{"formula": "rhombohedral Li8PuS6 (lithium plutonium sulfide)", "sg": "R-3", "xc": "DFT (r2SCAN)", "electron effective mass [m0]": 17.00}
{"formula": "monoclinic SrSnS2 (strontium tin sulfide)", "sg": "P21/c", "xc": "r2SCAN+rVV10", "electron effective mass [m0]": 0.38}